Calculated properties

| formula | space group | method | electron band mass [m_e] |
|---|---|---|---|
| monoclinic Cs3Bi7Se12 | Cm | r2SCAN+rVV10 | 0.28 |
| monoclinic hydronium bisulfate ((H3O)HSO4) | P21/c | r2SCAN+rVV10 | 0.54 |
| trigonal GaSnAsO6 | P-31c | r²SCAN | 0.24 |
| Ag2CuPdF6 | P21/c | r²SCAN | 4.50 |
| rhombohedral Ca8AsP3Br4 | R-3m | r2SCAN+rVV10 | 0.52 |
| monoclinic Ca2SnO2Se2 | C2/m | r²SCAN | 1.20 |
| rhombohedral FrSbO3 | R-3 | r2SCAN+rVV10 | 0.36 |
| BiMg2RhO6 | R3 | r²SCAN | 0.37 |
| orthorhombic CrPuO3 | Pnma | r2SCAN+U | 3.30 |
| orthorhombic RbAuNpSe3 | Cmcm | r2SCAN+rVV10 | 4.70 |
| monoclinic KNaAgP | P21/m | r2SCAN+rVV10 | 0.31 |
| triclinic LiCd4Ge5O14(OH) | P-1 | r²SCAN | 0.33 |